Calculated properties

1. amorphous SiO2 with 4.1 OH/nm², reaction O-H* + Ru(EtCp)2 → O-Ru(EtCp)* + EtCpH (Ru(EtCp)2 = bis(ethylcyclopentadienyl)ruthenium) at a full inhibitor layer of acetic acid (bound by AcOH + OH* → C2H3O2* + H2O; 3.4 per nm²), less one molecule per cell,, surface cell area 1.45 nm², p = 10 Pa: transition-state theory on r²SCAN+rVV10 (remark: not checked against measurements; one patch of a glass that a learned potential made; the slab has a lower form; with estimated vibrations) log10 of the prefactor of desorption of the gaseous product in s⁻¹ at 250 °C 20.5
2. Ru(0001) capped with a disordered RuO2 layer bearing 3.8 OH/nm² (ruthenium native-oxide model) vs. amorphous SiO2 with 4.1 OH/nm², initial uptake of tricarbonyl(1,3-cyclohexadiene)ruthenium with no inhibitor, gas-phase precursor at a pressure of 10 Pa: transition-state theory on rev-vdW-DF2//r²SCAN+rVV10 (no better than guessing on published processes) (remark: this method missed its lab check on sticking probabilities; first steps on ideal surfaces, not a film's selectivity; one patch of a glass that a learned potential made; the limits are for a further step that takes 1 s or no time; the slab has a lower form; this approach missed its lab check on selectivity; uptake on SiO2 may be too low) lower limit of log10 of the uptake rate on oxidized Ru over that on SiO2 at 150 °C -2.2, lower limit of log10 of the uptake rate on oxidized Ru over that on SiO2 at 250 °C -2.4, lower limit of log10 of the uptake rate on oxidized Ru over that on SiO2 at 350 °C -2.0, upper limit of the common logarithm of the ratio of the uptake rate on oxidized ruthenium to that on SiO2 at 150 °C 12.7, upper limit of the common logarithm of the ratio of the uptake rate on oxidized ruthenium to that on SiO2 at 250 °C 12.0, upper limit of the common logarithm of the ratio of the uptake rate on oxidized ruthenium to that on SiO2 at 350 °C 9.8